Calculated properties

Formula  Symmetry  Case  Method  Result
calcium thiocyanate  C2/c, #15  at 300 K  r2SCAN  κL 1.7 W/(m K); lattice contribution to thermal conductivity in the isotopically pure limit 1.7 W/(m K); κ_lat (grain size 100 nm) 1.5 W/(m K); lattice component of thermal diffusivity 0.95 mm²/s; heat-capacity-weighted anharmonic linewidth-to-frequency ratio in percent 2.9
CaB2S4  Pbcn  at 300 K  r2SCAN  κL 1.6 W/(m K); lattice contribution to thermal conductivity in the isotopically pure limit 1.7 W/(m K); κ_lat (grain size 100 nm) 1.6 W/(m K); lattice component of thermal diffusivity 1.1 mm²/s; heat-capacity-weighted anharmonic linewidth-to-frequency ratio in percent 4.6
lutetium orthoniobate  C2/m, #12  at 600 K  r2SCAN  κL 2.7 W/(m K); lattice contribution to thermal conductivity in the isotopically pure limit 2.7 W/(m K); κ_lat (grain size 100 nm) 2.5 W/(m K); lattice component of thermal diffusivity 1.0 mm²/s; heat-capacity-weighted anharmonic linewidth-to-frequency ratio in percent 7.2; cubic force at classical thermal amplitudes (% of harmonic) 20
BCl2O3RbZn2  R32, #155  at 300 K  r2SCAN  lattice thermal conductivity along the a axis 1.6 W/(m K); lattice thermal conductivity κl in the b direction 1.6 W/(m K); c-axis phonon thermal conductivity kph 0.86 W/(m K)
dirhodium trisulfate  R-3, #148  at 600 K  r2SCAN  κL 1.6 W/(m K); lattice contribution to thermal conductivity in the isotopically pure limit 1.6 W/(m K); κ_lat (grain size 100 nm) 1.5 W/(m K); lattice component of thermal diffusivity 0.56 mm²/s; heat-capacity-weighted anharmonic linewidth-to-frequency ratio in percent 4.3
Ca(N3)2  Fddd  at 300 K  r2SCAN  κL 3.1 W/(m K); lattice contribution to thermal conductivity in the isotopically pure limit 3.2 W/(m K); κ_lat (grain size 100 nm) 2.8 W/(m K); lattice component of thermal diffusivity 1.5 mm²/s; heat-capacity-weighted anharmonic linewidth-to-frequency ratio in percent 2.6
Ba2(CN2)Cl2  C2/m  at 300 K  r²SCAN+rVV10  κL 3.7 W/(m K); lattice contribution to thermal conductivity in the isotopically pure limit 3.7 W/(m K); κ_lat (grain size 100 nm) 2.6 W/(m K); lattice component of thermal diffusivity 2.6 mm²/s; heat-capacity-weighted anharmonic linewidth-to-frequency ratio in percent 2.1
AuF6Si  P-1, #2  at 300 K  r²SCAN+rVV10  κL 3.6 W/(m K); lattice contribution to thermal conductivity in the isotopically pure limit 3.6 W/(m K); κ_lat (grain size 100 nm) 2.8 W/(m K); lattice component of thermal diffusivity 1.3 mm²/s; heat-capacity-weighted anharmonic linewidth-to-frequency ratio in percent 2.8
Ge3N4  I-43d  at 600 K  r2SCAN  κL 38 W/(m K); κ_lat (grain size 100 nm) 20 W/(m K); lattice component of thermal diffusivity 12 mm²/s
Al2B2O7Sr  R-3c, #167  at 300 K  r2SCAN  lattice thermal conductivity along the a axis 3.4 W/(m K); lattice thermal conductivity κl in the b direction 3.4 W/(m K); c-axis phonon thermal conductivity kph 2.7 W/(m K)
barium closo-dodecaborate  P31c, #159  at 300 K  r2SCAN  lattice thermal conductivity along the a axis 1.4 W/(m K); lattice thermal conductivity κl in the b direction 1.4 W/(m K); c-axis phonon thermal conductivity kph 1.7 W/(m K)
Pd(SO4)2  C2/m  at 600 K  r²SCAN+rVV10  lattice thermal conductivity along the a axis 1.2 W/(m K); lattice thermal conductivity κl in the b direction 0.44 W/(m K); c-axis phonon thermal conductivity kph 8.0 W/(m K)
iridium triantimonide  Im-3, #204  at 600 K  r2SCAN  κL 8.3 W/(m K); lattice contribution to thermal conductivity in the isotopically pure limit 8.3 W/(m K); κ_lat (grain size 100 nm) 3.9 W/(m K); lattice component of thermal diffusivity 5.1 mm²/s; volumetric specific heat at constant volume 1.61 MJ/(m³ K); heat-capacity-weighted anharmonic linewidth-to-frequency ratio in percent 0.50
BaAu2(SO4)4  C2/m  at 300 K  r2SCAN  κL 1.8 W/(m K); lattice contribution to thermal conductivity in the isotopically pure limit 1.8 W/(m K); κ_lat (grain size 100 nm) 1.6 W/(m K); lattice component of thermal diffusivity 1.1 mm²/s; heat-capacity-weighted anharmonic linewidth-to-frequency ratio in percent 1.8
B6O12TeZn4  I-43m, #217  at 600 K  r2SCAN  κL 6.6 W/(m K); κ_lat (grain size 100 nm) 4.1 W/(m K); lattice component of thermal diffusivity 1.9 mm²/s
Cu3Mo2O9 (copper molybdenum oxide)  P-1, #2  at 300 K  r2SCAN  κL 1.4 W/(m K); lattice contribution to thermal conductivity in the isotopically pure limit 1.4 W/(m K); κ_lat (grain size 100 nm) 1.3 W/(m K); lattice component of thermal diffusivity 0.59 mm²/s; heat-capacity-weighted anharmonic linewidth-to-frequency ratio in percent 4.0
Co(SO4)2  C2/m  at 300 K  r²SCAN+U+rVV10  lattice thermal conductivity along the a axis 1.5 W/(m K); c-axis phonon thermal conductivity kph 17 W/(m K)
Cs3(B12H12)Br  R-3m  at 300 K  r2SCAN  lattice thermal conductivity along the a axis 0.54 W/(m K); lattice thermal conductivity κl in the b direction 0.54 W/(m K); c-axis phonon thermal conductivity kph 0.57 W/(m K)
stillwellite-type AsBBaO5  -  at 300 K  r2SCAN  lattice thermal conductivity along the a axis 1.1 W/(m K); lattice thermal conductivity κl in the b direction 1.1 W/(m K); c-axis phonon thermal conductivity kph 3.7 W/(m K)
disodium disilicate  Pbcn, #60  at 300 K  r2SCAN  lattice thermal conductivity along the a axis 3.7 W/(m K); lattice thermal conductivity κl in the b direction 3.9 W/(m K); c-axis phonon thermal conductivity kph 3.1 W/(m K)
BCaFrO3  P2_13, #198  at 300 K  r2SCAN  κL 1.5 W/(m K); lattice contribution to thermal conductivity in the isotopically pure limit 1.5 W/(m K); lattice component of thermal diffusivity 0.92 mm²/s; heat-capacity-weighted anharmonic linewidth-to-frequency ratio in percent 2.8
α-aluminium orthophosphate  -  at 600 K  r2SCAN  κL 3.1 W/(m K); lattice contribution to thermal conductivity in the isotopically pure limit 3.1 W/(m K); κ_lat (grain size 100 nm) 2.7 W/(m K); lattice component of thermal diffusivity 1.1 mm²/s; heat-capacity-weighted anharmonic linewidth-to-frequency ratio in percent 3.1
CCaCsFO3  P-62m, #189  at 300 K  r2SCAN  κL 1.9 W/(m K); lattice contribution to thermal conductivity in the isotopically pure limit 2.0 W/(m K); κ_lat (grain size 100 nm) 1.7 W/(m K); heat-capacity-weighted anharmonic linewidth-to-frequency ratio in percent 2.7
nickel dithiocyanate  C2/m, #12  at 300 K  r²SCAN+rVV10  κL 8.0 W/(m K); lattice contribution to thermal conductivity in the isotopically pure limit 8.1 W/(m K); κ_lat (grain size 100 nm) 5.5 W/(m K); lattice component of thermal diffusivity 4.1 mm²/s; heat-capacity-weighted anharmonic linewidth-to-frequency ratio in percent 1.0